Calculated properties

The removal of one surface atom as Ru(g) on initially bare Ru(10-10), after adsorbing 2.2 N per nm² (0.92 nm² cell) was studied in rev-vdW-DF2//r2SCAN+rVV10 (remark: not checked against measurements; an upper bound; r2SCAN+rVV10's magnetism here may be an artefact), where its energy cost of removal at the easiest site found, with any ligands abstracted from the surface equals 8.37 eV.
Within HSE06//r2SCAN+rVV10, the removal of one surface atom as GeO(g) on initially bare Si0.5Ge0.5(100), with buckled dimers (p(2×2)), after adsorbing 13.1 O per nm² (1.23 nm² cell) (remark: not checked against measurements; a rebuilt layer, which a real surface needn't reach; an upper bound; one random arrangement of the alloy) is found to have an energy cost of removal at the easiest site found, with any ligands abstracted from the surface of 5.26 eV.
Within RPBE//r2SCAN+rVV10, the removal of one surface atom as Rh(g) on S-covered Rh(100) at a coverage of 0.9 S atoms/nm², starting from the clean surface (1.15 nm² supercell) (remark: not checked against measurements; an upper bound) is found to have an energy cost of removal at the easiest site found, with any ligands abstracted from the surface of 5.70 eV.
Within RPBE//r2SCAN+rVV10, the removal of one surface atom as SiBr2(g) on Si(111)-(2×2) adatom/rest-atom model + 7.8 HBr/nm² (adsorbed on the bare surface) (1.53 nm² supercell) (remark: not checked against measurements; a rebuilt layer, which a real surface needn't reach; an upper bound) is found to have an energy cost of removal at the easiest site found, with any ligands abstracted from the surface of -0.03 eV.
The removal of one surface atom as GeBr4(g) on Ge(111):H, one H on each top Ge atom, after substituting Br for 4.8 H per nm² (1.25 nm² supercell) was studied in rev-vdW-DF2//r2SCAN+rVV10 (remark: not checked against measurements; an upper bound), where its energy cost of removal at the easiest site found, with any ligands abstracted from the surface equals 4.62 eV.
The removal of one surface atom as SiH(g) on 4H-SiC(000-1) with one H per top C atom, after an uptake of 2.0 H nm⁻² (0.98 nm² supercell) was studied in HSE06//r2SCAN+rVV10 (remark: not checked against measurements; a rebuilt layer, which a real surface needn't reach; an upper bound; on the hexagonally stacked one of this polytype's two terraces), where its energy cost of removal at the easiest site found, with any ligands abstracted from the surface equals 9.20 eV.
The removal of one surface atom as H2O(g) on amorphous Si2N2O with 1.7 NH2, 3.4 OH and 3.4 NH per nm², after adsorbing 6.8 HF per nm² (1.18 nm² cell) was studied in HSE06//r2SCAN+rVV10 (remark: not checked against measurements; a rebuilt layer, which a real surface needn't reach; an upper bound; one patch of a glass that a learned potential made; the starting surface has a lower form), where its energy cost of removal at the easiest site found, with any ligands abstracted from the surface equals 0.80 eV.
The removal of one surface atom as AlCl3(g) on AlN(0001), with NH2 on three in four of the top Al atoms and NH3 on the rest, after adsorbing 4.0 HCl per nm² (1.00 nm² cell) was studied in RPBE//r2SCAN+rVV10 (remark: not checked against measurements; an upper bound; the polar slab has an unscreened field), where its energy cost of removal at the easiest site found, with any ligands abstracted from the surface equals 4.84 eV.
Within rev-vdW-DF2//r2SCAN+rVV10, the removal of one surface atom as C(g) on diamond(111), with one H on each top C atom, after adsorbing 9.1 O per nm² (0.88 nm² supercell) (remark: not checked against measurements; an upper bound) is found to have an energy cost of removal at the easiest site found, with any ligands abstracted from the surface of 12.02 eV.
The removal of one surface atom as Ir(g) on Br-covered Ir(100) at a coverage of 6.8 Br atoms/nm², starting from the clean surface (1.18 nm² supercell) was studied in RPBE//r2SCAN+rVV10 (remark: not checked against measurements; an upper bound), where its energy cost of removal at the easiest site found, with any ligands abstracted from the surface equals 6.76 eV.
The removal of one surface atom as H2O(g) on initially bare tetragonal SrTiO3(001), TiO2-ended, after adsorbing 2.5 HF per nm² (1.21 nm² cell) was studied in rev-vdW-DF2//r2SCAN+rVV10 (remark: not checked against measurements; a rebuilt layer, which a real surface needn't reach; an upper bound), where its energy cost of removal at the easiest site found, with any ligands abstracted from the surface equals 1.24 eV.
The removal of one surface atom as PdO(g) on O-covered Pd(111) at a coverage of 3.8 O atoms/nm², starting from the clean surface (0.79 nm² supercell) was studied in RPBE//r2SCAN+rVV10 (remark: not checked against measurements; an upper bound; its electronic state is in doubt; r2SCAN+rVV10's magnetism here may be an artefact), where its energy cost of removal at the easiest site found, with any ligands abstracted from the surface equals 4.26 eV.
The removal of one surface atom as ZrF(g) on ZrN(100) + 2.4 F/nm² (adsorbed on the bare surface) (0.84 nm² supercell) was studied in r2SCAN+rVV10 (remark: not checked against measurements; an upper bound), where its energy cost of removal at the easiest site found, with any ligands abstracted from the surface equals 8.36 eV.
Within RPBE//r2SCAN+rVV10, the removal of one surface atom as ZrBr4(g) on rearranged bare monoclinic ZrO2(001) after adsorption of 11.2 HBr/nm² (1.07 nm² supercell) (remark: not checked against measurements; a rebuilt layer, which a real surface needn't reach; an upper bound) is found to have an energy cost of removal at the easiest site found, with any ligands abstracted from the surface of -0.48 eV.
Within RPBE//r2SCAN+rVV10, the removal of one surface atom as CoCl3(g) on Cl-covered Co(0001) at a coverage of 9.5 Cl atoms/nm², starting from the clean surface (0.63 nm² supercell) (remark: not checked against measurements; an upper bound; its electronic state is in doubt) is found to have an energy cost of removal at the easiest site found, with any ligands abstracted from the surface of 1.64 eV.
The removal of one surface atom as SiCl4(g) on α-quartz SiO2(0001), 9.7 geminal silanols/nm², after 6.3 OH/nm² were exchanged for Cl (1.44 nm² supercell) was studied in rev-vdW-DF2//r2SCAN+rVV10 (remark: not checked against measurements; a rebuilt layer, which a real surface needn't reach; an upper bound), where its energy cost of removal at the easiest site found, with any ligands abstracted from the surface equals 1.61 eV.